MACE-MPA-0+D3(BJ) (machine-learned potential) predicts that InSiTe3 [P-31m] (+1.6% biaxial strain in the (0001) plane) has an energy difference ΔE with respect to the unstrained lattice of 4.411 meV per atom and an average in-plane normal stress (+ tensile, − compressive) of 1.395 GPa.

MACE-MPA-0 (machine-learned potential) predicts that TaScMg2O6 [R3] (+0.75% (0001) biaxial strain) has an energy difference ΔE with respect to the unstrained lattice of 1.272 meV per atom and an average in-plane normal stress (+ tensile, − compressive) of 2.379 GPa.

SevenNet-0+D3(BJ) (machine-learned potential) predicts that Ga4Se3S [P63mc] (+1.2% (0001) biaxial strain) has an energy difference ΔE with respect to the unstrained lattice of 2.013 meV per atom and an average in-plane normal stress (+ tensile, − compressive) of 1.099 GPa.

DFT-PBEsol predicts that BeBa2N2 [I4/mmm] (uniaxially strained by -0.75% along [100]) has an energy difference ΔE with respect to the unstrained lattice of 0.343 meV per atom and a uniaxial stress (tension positive) of -0.654 GPa.

DFT-PBEsol gives Cu2ZnSiS4 (CZSiS) [Pc] (-1.5% (001) biaxial strain) an energy difference ΔE with respect to the unstrained lattice of 4.003 meV per atom and an average in-plane normal stress (+ tensile, − compressive) of -2.442 GPa.

DFT-r2SCAN gives PbTe (lead monotelluride) [P63/mmc] (+1.2% (11-20) biaxial strain) an energy difference ΔE with respect to the unstrained lattice of 2.131 meV per atom and an average in-plane normal stress (+ tensile, − compressive) of 0.805 GPa.

DFT (LDA) gives BN (boron nitride) [F-43m] (ε = +2% along [001], all other strain components zero) an energy difference ΔE with respect to the unstrained lattice of 5.800 meV per atom and a uniaxial stress (tension positive) of 16.04 GPa.

MACE-MPA-0 (machine-learned potential) predicts that AgPd2W [P4/mmm] (+0.75% (001) biaxial strain) has an energy difference ΔE with respect to the unstrained lattice of 1.407 meV per atom and an average in-plane normal stress (+ tensile, − compressive) of 1.857 GPa.

PET-OMAD-S (machine-learned potential) predicts that rock-salt ZrN [Fm-3m] (+3% uniaxial strain along [111], other dimensions held) has an energy difference ΔE with respect to the unstrained lattice of 11.37 meV per atom and a uniaxial stress (tension positive) of 10.40 GPa.

DFT-r2SCAN gives Pb2Sb2O4BrCl [Amm2] (+1.6% uniaxial strain along [001]) an energy difference ΔE with respect to the unstrained lattice of 0.618 meV per atom and a uniaxial stress (tension positive) of 0.627 GPa.

OFR2 predicts that ZnMg5O6 [R32] (-0.5% (0001) biaxial strain) has an energy difference ΔE with respect to the unstrained lattice of 0.514 meV per atom and an average in-plane normal stress (+ tensile, − compressive) of -1.370 GPa.

DFT-HSE06 predicts that PbSiGe6 [I-4] (+2% (001) biaxial strain) has an energy difference ΔE with respect to the unstrained lattice of 7.168 meV per atom and an average in-plane normal stress (+ tensile, − compressive) of 2.272 GPa.

PET-OMat-S (machine-learned potential) predicts that ZnMg2O3 [Immm] (ε = +1.6% along [001], all other strain components zero) has an energy difference ΔE with respect to the unstrained lattice of 2.202 meV per atom and a uniaxial stress (tension positive) of 4.451 GPa.

DFT-r2SCAN predicts that ZnCu2I4 [I-42m] (uniaxially strained by +2% along [100]) has an energy difference ΔE with respect to the unstrained lattice of 0.809 meV per atom and a uniaxial stress (tension positive) of 0.419 GPa.

DFT-PBEsol gives Sr3V2O8 [R-3m] (-3% biaxial strain in the (10-10) plane) an energy difference ΔE with respect to the unstrained lattice of 15.28 meV per atom and an average in-plane normal stress (+ tensile, − compressive) of -6.050 GPa.

N12 gives Sn3Pb3S4Se2 [P3m1] (uniaxially strained by +1% along [0001]) an energy difference ΔE with respect to the unstrained lattice of 0.096 meV per atom and a uniaxial stress (tension positive) of 0.328 GPa.

DFT-HSE06 gives CsWBr6 [R-3m] (+4.5% biaxial strain in the (0001) plane) an energy difference ΔE with respect to the unstrained lattice of 3.242 meV per atom and an average in-plane normal stress (+ tensile, − compressive) of 0.222 GPa.

DFT-PBEsol predicts that InS (indium(II) sulfide) [Pnnm] (+1.6% (001) biaxial strain, out-of-plane dimension fixed) (remark: doubtful: it relaxed to a cell whose proportions differ from the given one's by over 8%) has an energy difference ΔE with respect to the unstrained lattice of 3.198 meV per atom and an average in-plane normal stress (+ tensile, − compressive) of 1.490 GPa.

PET-OMAD-S+D3(BJ) (machine-learned potential) predicts that Zn2STe [P-4m2] (+0.8% uniaxial strain along [001]) has an energy difference ΔE with respect to the unstrained lattice of 0.270 meV per atom and a uniaxial stress (tension positive) of 0.488 GPa.

DFT-r2SCAN gives CdSr2Sb2 [Cmc21] (uniaxially strained by -1% along [001]) an energy difference ΔE with respect to the unstrained lattice of 0.278 meV per atom and a uniaxial stress (tension positive) of -0.258 GPa.

GFN1-xTB (tight binding) predicts that MoWS4 [P-6m2] (uniaxially strained by -2% along [11-20]) (remark: doubtful: it relaxed to a cell whose proportions differ from the given one's by over 8%) has an energy difference ΔE with respect to the unstrained lattice of 3.808 meV per atom and a uniaxial stress (tension positive) of -3.626 GPa.

MEAM (force field) gives hcp iridium (+1.2% (11-20) biaxial strain) an energy difference ΔE with respect to the unstrained lattice of 9.474 meV per atom and an average in-plane normal stress (+ tensile, − compressive) of 8.772 GPa.

MACE-MPA-0 (machine-learned potential) predicts that Zn2SiO4 [I-42m] (+1% uniaxial strain along [001]) has an energy difference ΔE with respect to the unstrained lattice of 0.217 meV per atom and a uniaxial stress (tension positive) of 0.550 GPa.

PET-MAD-S 1.6 (machine-learned potential) gives ZnHgS2 [Pna21] (+1% (001) biaxial strain) an energy difference ΔE with respect to the unstrained lattice of 1.565 meV per atom and an average in-plane normal stress (+ tensile, − compressive) of 1.099 GPa.